First-principles data

amorphous SiO2 with 4.1 OH per nm², band of the Si-O stretch of OH bonded to Si (the lower in wavenumber of 2 such; one mode per cell) at the reacting site before the step O-H* + O-SiCl3* → (O)2SiCl2* + HCl (earlier: SiCl4 binds at O-H and loses Cl as HCl), 1.5 nm² cell
functional: r²SCAN+rVV10
remark: such values missed their lab check in r2SCAN+rVV10; one small patch, and a learned potential made the glass
harmonic frequency: 936 cm^-1
harmonic wavenumber with deuterium substituted for hydrogen: 927 cm^-1